Simulation summary

Calculations on rhombohedral copper indium fluoride CuInF6 in No. 148 with r2SCAN yield a capacity on filling it with Li of 90 mAh/g and a mean voltage of filling it with Li of 4.96 V. Calculations on monoclinic MoO5P in No. 9 with r²SCAN+U yield a capacity on filling it with Li of 125 mAh/g and a mean voltage of filling it with Li of 3.28 V. With derived from the filling of voids (a learned potential's choice of filling), we obtain for monoclinic silver copper oxide AgCuO2 in No. 12 (element: Li) a capacity on filling it with Li of 127 mAh/g. With r²SCAN+U, we obtain for Ag2CrF6 in C2/m a capacity on filling it with Li of 69 mAh/g and a mean voltage of filling it with Li of 4.72 V. With derived from the filling of voids (a learned potential's choice of filling), we obtain for rhombohedral strontium manganese fluoride SrMnF6 in No. 166 a capacity on filling it with Li of 102 mAh/g. With derived from the filling of voids (a learned potential's choice of filling), we obtain for monoclinic iron chromium oxide FeCr2O7 in No. 5 (element: Li) a capacity on filling it with Li of 96 mAh/g. Calculations on monoclinic Li2Mn2NiO8Ti in No. 12 with derived from the filling of voids (a learned potential's choice of filling) yield a capacity on filling it with Li of 144 mAh/g.